Simulation summary

With r²SCAN, we obtain for rhombohedral GdBiO3 (space group R-3, No. 148) a shear modulus of 36 GPa and a Young's modulus of 94 GPa. With r²SCAN, we obtain for hexagonal Zr5Sb4 (space group P6_3/mcm, No. 193) an energy of formation of -0.8 eV/atom. Calculations on tetragonal Th4Ge3N2 (space group I4/mmm, No. 139) with r²SCAN (remark: the magnetic order is undecided) yield a net moment of 0.1 μB/atom. With r²SCAN, we obtain for cubic Co8N (space group Fm-3m, No. 225) a net moment of 1.5 μB/atom. Calculations on tetragonal Fe13Co3 (space group P4/mmm, No. 123) with r²SCAN yield a bulk modulus of 192 GPa. Calculations on tetragonal Sr2CaTi3O9 (space group P4/mmm, No. 123) with r²SCAN yield an electronic permittivity by r2SCAN of 5.62. With r²SCAN, we obtain for YbPdSn2 (space group Cmcm) a density of 9.46 g/cm³, an energy above competing phases of -2 meV/atom, a cohesive energy of 3.86 eV/atom and a states at Fermi level of 0.49 per eV per atom. With r2SCAN+rVV10, we obtain for orthorhombic SrAu2SnS4 (space group I222, No. 23) a shear modulus of 9 GPa and a Young's modulus of 24 GPa. With r²SCAN, we obtain for AgZn2AlS4 (space group I-42m) a bulk modulus of 75 GPa. With r2SCAN+rVV10, we obtain for LiSCN (space group Pnma) a bulk modulus of 26 GPa. Calculations on Zn2BiN (space group Pnma) (no spin) with r2SCAN+rVV10 yield an energy of formation of 0.1 eV/atom. With r²SCAN, we obtain for LiScO2 (space group I41/amd) an energy of formation of -3.2 eV/atom. With r²SCAN, we obtain for the orthorhombic Ti2AlSi3 (115) surface (space group Amm2, No. 38) a surface energy of 1.8 J/m2. Calculations on tetragonal SrRh4Si3 (space group P4/mmm, No. 123) with r²SCAN yield a net moment of 0.0 μB/atom. With diffusion Monte Carlo on cohesion (with LDA's fixed nodes, against r2SCAN), we obtain for tetragonal dibarium magnesium disilicate a correction by diffusion Monte Carlo to the cohesive energy of -0.03 eV per atom. Experimentally, HfC (phase not stated) has a mean surface energy of 2.13 J/m² (1723 K, multiphase equilibrium). With r²SCAN, we obtain for the rock-salt hafnium(IV) carbide (100) surface (space group Fm-3m, No. 225) a surface energy of 1.9 J/m2. With r²SCAN, we obtain for ilmenite-type lithium metaarsenate a bulk modulus of 105 GPa. Calculations on cubic VTc2Ge (space group Fm-3m, No. 225) with r²SCAN yield a bulk modulus of 265 GPa. With r²SCAN, we obtain for the (101) surface of Ga2GeTe (space group I-42d) (remark: may be polar) a surface energy of 0.7 J/m2. With r²SCAN, we obtain for tetragonal Pt4Si (space group P4/nmm, No. 129) a shear modulus of 72 GPa and a Young's modulus of 198 GPa. With r2SCAN, harmonic, we obtain for hexagonal LaHg3 (space group P6_3/mmc, No. 194) a lowest optical phonon at Γ (negative if imaginary) by r2SCAN of -6 cm⁻¹, a highest phonon at Γ without the LO shift by r2SCAN of 120 cm⁻¹, a lowest phonon among the waves that double the cell (negative if imaginary) by r2SCAN of 20 cm⁻¹, a most imaginary phonon (negative, or 0 if there is none) by r2SCAN of -6 cm⁻¹ and a top of the phonon spectrum by r2SCAN of 120 cm⁻¹. With r2SCAN+U, we obtain for monoclinic Mn2VO3(PO4) (space group Cm, No. 8) a largest atomic moment of 4.13 μB, a magnetisation of 0.88 T and a lead of parallel spins over the best other order of 2 meV per magnetic atom. Calculations on tetragonal Ru3Si (space group P4/mmm, No. 123) with the RPA on formation and cohesion (on r2SCAN's orbitals) yield a cohesive energy by the RPA of 6.26 eV per atom and a formation energy by the RPA of -0.21 eV per atom. With r²SCAN, we obtain for CdInPS (space group R3m) a bulk modulus of 64 GPa. In experiments on Ta2Si (I4/mcm), the formation enthalpy is -29.3 kcal/mol, or -0.424 eV/atom (298 K). With the learned potential PET-MAD (at r2SCAN's structures), we obtain for tetragonal ditantalum silicide (Ta2Si) (space group I4/mcm, No. 140) a formation energy by a learned potential of -0.616 eV per atom, a height above the mixture of other formulas by a learned potential of -16 meV per atom and a pressure by a learned potential at DFT's cell of 0.0 GPa. Calculations on hexagonal SrIn2P2 (space group P6_3/mmc, No. 194) with GW (G0W0@HSE06) yield a theoretical band gap of 1.2 eV. With r²SCAN, we obtain for chalcopyrite BeSnN2 a net moment of 0.0 μB/atom. Calculations on LiNiPO4 (space group Pnma) with r2SCAN+U yield a shear modulus of 68 GPa and a Young's modulus of 170 GPa. Calculations on orthorhombic Ca2AuSi2 (space group Immm, No. 71) with r²SCAN yield an energy of formation of -0.6 eV/atom. Calculations on the tetragonal CuMnTeO6 (100) surface (space group P4_2nm, No. 102) with r²SCAN yield a surface energy of 1.1 J/m2. With HSE06, we obtain for monoclinic sodium yttrium chloride a theoretical least direct gap of 6.68 eV and a theoretical band gap with spin-orbit coupling of 6.66 eV. With HSE06, we obtain for hexagonal magnesium boronitride a theoretical least direct gap of 2.53 eV.